compound  symmetry  case  method  remark  result
NdTa7O19  P-6c2  -  DFT (r2SCAN)  without LO-TO splitting  maximum zone-center phonon frequency (no LO-TO splitting) 990 cm⁻¹
rhombohedral O6RuSr3  R-3  temp. 300 K  DFT (r2SCAN)  -  κ_lat (a axis) 5.3 W/(m K); lattice contribution to the b-axis thermal conductivity 5.3 W/(m K); lattice part of the thermal conductivity along c 3.9 W/(m K)
alpha-sodium disulphide  -  -  DFT (r2SCAN)  -  average on-site force constant of Na 37 N/m; average on-site force constant of S 103 N/m
monoclinic ordered CdSnAs1.5P0.5  C2  hole transport  r2SCAN+SOC  The undoped crystal's own electrons and holes change the coefficient by 10 μV/K or more up to 10¹⁸ per cm³ at 300 K, up to 10¹⁹ at 600 K and up to 10¹⁹ at 900 K, and the second set's often at heavier doping and lower temperature too. Those values, of which some even have their sign reversed, hang on the gap, and on giving electrons and holes the same relaxation time. r2SCAN usually makes a gap too narrow. HSE06 gives these bands a gap of 0.50 eV  peak relaxation-time-normalized power factor at 300 K with S at least 100 μV K⁻¹ in absolute value 6.8 ×10¹⁰ W/(m K² s); peak relaxation-time-normalized power factor at 600 K with S at least 100 μV K⁻¹ in absolute value 30 ×10¹⁰ W/(m K² s)
hexagonal La5PPb3  P63/mcm  -  r2SCAN+SOC  The undoped crystal's own electrons and holes change the coefficient by 10 μV/K or more up to 10²⁰ per cm³ at 300 K, up to 10²¹ at 600 K and up to 10²¹ at 900 K, and the second set's often at heavier doping and lower temperature too. Those values, of which some even have their sign reversed, hang on the gap, and on giving electrons and holes the same relaxation time. r2SCAN can close a real gap. HSE06 gives these bands no gap  intrinsic conductivity per unit relaxation time (σ/τ) at T = 300 K 3.8 ×10¹⁸ per Ω m s; intrinsic conductivity per unit relaxation time (σ/τ) at T = 600 K 8.4 ×10¹⁸ per Ω m s; intrinsic conductivity per unit relaxation time (σ/τ) at T = 900 K 12 ×10¹⁸ per Ω m s
BaSnS3  Pnma  at 600 K  r2SCAN+rVV10  -  κ_lat (a axis) 1.1 W/(m K); lattice contribution to the b-axis thermal conductivity 1.9 W/(m K); lattice part of the thermal conductivity along c 1.2 W/(m K)
Rb3OBr  Pm-3m  holes  r2SCAN+SOC  The undoped crystal's own electrons and holes change the coefficient by 10 μV/K or more up to 10¹⁸ per cm³ at 600 K and up to 10¹⁹ at 900 K, and the second set's often at heavier doping and lower temperature too. Those values, of which some even have their sign reversed, hang on the gap, and on giving electrons and holes the same relaxation time. r2SCAN usually makes a gap too narrow. HSE06 gives these bands a gap of 1.61 eV  Seebeck coefficient S at T = 600 K and doping concentration 1e+18 cm⁻³ 803 μV/K; Seebeck coefficient S at T = 600 K and doping concentration 1e+19 cm⁻³ 616 μV/K; Seebeck coefficient S at T = 600 K and doping concentration 1e+20 cm⁻³ 418 μV/K; Seebeck coefficient S at T = 600 K and doping concentration 1e+21 cm⁻³ 225 μV/K
CaBi2SnO6  R3  electrons  r2SCAN+SOC  -  Seebeck coefficient S at T = 900 K and doping concentration 1e+18 cm⁻³ -736 μV/K; Seebeck coefficient S at T = 900 K and doping concentration 1e+19 cm⁻³ -538 μV/K; Seebeck coefficient S at T = 900 K and doping concentration 1e+20 cm⁻³ -340 μV/K; Seebeck coefficient S at T = 900 K and doping concentration 1e+21 cm⁻³ -149 μV/K
monoclinic Ga2N4Sr3  C2/c  hole transport  r2SCAN+SOC  -  Seebeck coefficient S at T = 900 K and doping concentration 1e+18 cm⁻³ 722 μV/K; Seebeck coefficient S at T = 900 K and doping concentration 1e+19 cm⁻³ 524 μV/K; Seebeck coefficient S at T = 900 K and doping concentration 1e+20 cm⁻³ 330 μV/K; Seebeck coefficient S at T = 900 K and doping concentration 1e+21 cm⁻³ 159 μV/K
monoclinic NbO6Sr2V  C2/m  -  r2SCAN+U and HSE06  -  centre of the most intense infrared absorption band 561 cm⁻¹; IR intensity of the most intense mode 1786 km/mol; total intensity of the IR-active modes 14026 km/mol; wavenumber of the highest-lying longitudinal polar phonon 776 cm⁻¹
rhombohedral AgCoF3  R-3c  -  r2SCAN+U  -  average on-site force constant of Ag 53 N/m; average on-site force constant of Co 202 N/m; average on-site force constant of F 90 N/m
rhombohedral F6MnNi  R-3  temp. 600 K  r2SCAN+U  -  median phonon mean free path for heat conduction 13 nm; median speed of heat-carrying phonons 3.3 km s⁻¹; median heat-carrier lifetime 3.7 ps